DFT results

When neutral antisite Sb on the Bi sublattice (Sb_Bi) in Sr3Pd6Bi2Sb (P-3m1) (36-atom cell) is calculated with DFT-LDA, the average DOS within approximately ±0.4 eV of the Fermi level is 0.346 states/eV per atom.

When Sc6InGa (P4/mmm) is calculated with rMS-RPBEl (remark: doubtful: the average over energy may be far from the value at the Fermi level itself, and can even change the other way), the average DOS within approximately ±0.4 eV of the Fermi level is 1.365 states/eV per atom.

When MgPt5Ag2 (C2/m) is calculated with r²SCAN, the average DOS within approximately ±0.4 eV of the Fermi level is 0.611 states/eV per atom.

We ran r²SCAN on a Rh-on-Co substitution (Rh_Co) in MgCoGe (P4/nmm) (1 in 8) and found that its average DOS within approximately ±0.4 eV of the Fermi level is 0.514 states/eV per atom.

We ran GGA-PBEsol on La2SbTe3 (P4/nmm) and found that its average DOS within approximately ±0.4 eV of the Fermi level is 0.209 states/eV per atom.

When Ga substituting for Zr in rock-salt ZrC (Fm-3m) (1 in 16) is calculated with r²SCAN, the average DOS within approximately ±0.4 eV of the Fermi level is 0.218 states/eV per atom.

We ran HSEsol on an Ir-on-Pt substitution (Ir_Pt) (next to 6 Pt and 6 Rh) in Rh5Pt7 (C2/m) (1 in 21) and found that its average DOS within approximately ±0.4 eV of the Fermi level is 1.083 states/eV per atom.

We ran r²SCAN on a neutral O vacancy in Zr6AlO (R-3) (32-atom cell) and found that its average DOS within approximately ±0.4 eV of the Fermi level is 0.893 states/eV per atom.

We ran r²SCAN on an As-on-Ge substitution (As_Ge) in HfRh6Ge3P (P-6m2) (1 in 9) and found that its average DOS within approximately ±0.4 eV of the Fermi level is 0.454 states/eV per atom.

We ran DFT-LDA on PtTa2S4Se2 (C2/m) and found that its average DOS within approximately ±0.4 eV of the Fermi level is 0.160 states/eV per atom.

We ran HSE12 on Zr3TaS8 (R-3m) and found that its average DOS within approximately ±0.4 eV of the Fermi level is 0.248 states/eV per atom.

When a Pt-on-Pd substitution (Pt_Pd) in TiPdTe4 (P-3m1) (1 in 4) is calculated with HSE, the average DOS within approximately ±0.4 eV of the Fermi level is 0.390 states/eV per atom.

When an Au-on-Zn substitution (Au_Zn) in Pt9CuZn2 (P4/mmm) (25% Au) is calculated with r2SCAN+SOC, the average DOS within approximately ±0.4 eV of the Fermi level is 0.795 states/eV per atom.

We ran DFT-LDA on neutral antisite Mo on the Al sublattice (Mo_Al) in WMo2Al (Fm-3m) (32-atom cell) and found that its average DOS within approximately ±0.4 eV of the Fermi level is 0.864 states/eV per atom.

When V3Mn4Si (R-3m) is calculated with AM05, the average DOS within approximately ±0.4 eV of the Fermi level is 0.659 states/eV per atom, the electron spin polarization in an energy window around EF is -18.41 % and the maximum site-projected spin moment is 0.397 μ_B.

We ran HSE on a K-on-La substitution (K_La) (next to 6 La and 6 Sc) in La2Sc (R32) (1 in 16) and found that its average DOS within approximately ±0.4 eV of the Fermi level is 1.240 states/eV per atom.